TiBe$_3$ (R$\bar{3}$m, rhombohedral); DFT-r2SCAN; states at the Fermi level 0.32 per eV per atom
Y3Cu2 (Cmmm); DFT-r2SCAN; states at the Fermi level 0.82 per eV per atom
InSn$_3$Se$_4$ (P4/mmm, tetragonal); r²SCAN+rVV10; states at the Fermi level 0.17 per eV per atom
TiNb$_2$Te$_6$ (C2/m, monoclinic); r²SCAN+rVV10; states at the Fermi level 0.50 per eV per atom
ZrPd$_4$As$_2$ (P4$_2$/mnm, tetragonal); DFT-r2SCAN; states at the Fermi level 0.76 per eV per atom
CsCr3F9 (P6/mmm); r²SCAN+U; states at the Fermi level 0.10 per eV per atom
Hf$_3$Ga$_2$Al$_2$ (Immm, orthorhombic); DFT-r2SCAN; states at the Fermi level 0.28 per eV per atom
V$_5$W$_5$Mo$_2$ (C2/m, monoclinic); DFT-r2SCAN; states at the Fermi level 0.61 per eV per atom
TiV$_4$Si$_3$ (I4/mcm, tetragonal); DFT-r2SCAN; states at the Fermi level 0.69 per eV per atom
LaZn3Si2 (C2/m); DFT-r2SCAN; states at the Fermi level 0.31 per eV per atom
Ba$_2$AlGe$_2$ (Ibam, orthorhombic); DFT-r2SCAN; states at the Fermi level 0.52 per eV per atom
trinickel silicide (I4/mmm, tetragonal); DFT-r2SCAN; states at the Fermi level 0.50 per eV per atom
Mg2Zr2Ir3 (R-3m); DFT-r2SCAN; states at the Fermi level 0.49 per eV per atom
Al₂IrNiFe₂Mn₂ (P-4m2, no. 115); DFT-r2SCAN; states at the Fermi level 0.60 per eV per atom
La$_2$Ni$_3$IrSi$_4$ (P$\bar{4}$m2, tetragonal); DFT-r2SCAN; states at the Fermi level 0.47 per eV per atom
Sc2WRuC3 (Cm); DFT-r2SCAN; states at the Fermi level 0.35 per eV per atom
SrAs$_2$ (P2$_1$/m, monoclinic); r²SCAN+rVV10; states at the Fermi level 0.050 per eV per atom
Ca3Pd3Zn2 (Cmcm); DFT-r2SCAN; states at the Fermi level 0.36 per eV per atom
CaLa$_4$Y$_4$ (P$\bar{1}$, triclinic); DFT-r2SCAN; states at the Fermi level 0.98 per eV per atom
Sc$_3$RhAg$_2$ (Cmmm, orthorhombic); DFT-r2SCAN; states at the Fermi level 0.66 per eV per atom
SrPd5Sb3 (Cmcm); DFT-r2SCAN; states at the Fermi level 0.40 per eV per atom
La3Rh8Bi (R3m); DFT-r2SCAN; states at the Fermi level 0.55 per eV per atom
YMg$_2$Au$_4$In (R$\bar{3}$m, rhombohedral); DFT-r2SCAN; states at the Fermi level 0.35 per eV per atom
K$_2$TaTe$_3$O$_{12}$ (R$\bar{3}$m, rhombohedral); DFT-r2SCAN; states at the Fermi level 0.15 per eV per atom